We ran DFT (r2SCAN) on O₁₂SnV₄ (space group No. 5) and found that its bulk modulus B0 is 45 GPa. When BeHg₄S₅ (space group No. 82) is calculated with r²SCAN+rVV10, the bulk modulus B0 is 68 GPa. We ran DFT (r2SCAN) on B₂CoFe (space group No. 11) and found that its bulk modulus B0 is 272 GPa. We ran DFT (r2SCAN) on Y2PdGe (space group P21/m) and found that its bulk modulus B0 is 86 GPa. When Li2CdSn3S8 (space group R-3m) (no spin) is calculated with DFT (r2SCAN), the bulk modulus B0 is 50 GPa. We ran DFT (r2SCAN) on BaZnOTe (space group Cmcm) and found that its bulk modulus B0 is 46 GPa. We ran DFT (r2SCAN) on Mo₂O₁₂P₂Sr (space group No. 14) and found that its bulk modulus B0 is 66 GPa. When BaNbS₃ (space group No. 221) is calculated with DFT (r2SCAN), the bulk modulus B0 is 89 GPa. When Mg₃Se₄Zn (space group No. 215) is calculated with r²SCAN+rVV10, the bulk modulus B0 is 54 GPa. We ran DFT (r2SCAN) on Cu3InTe4 (space group P-4m2) and found that its bulk modulus B0 is 55 GPa. We ran r²SCAN+rVV10 on Cu2WSe4 (space group I-42m) and found that its bulk modulus B0 is 29 GPa. When Bi₂OSe₂ (space group No. 12) is calculated with r²SCAN+rVV10, the bulk modulus B0 is 30 GPa.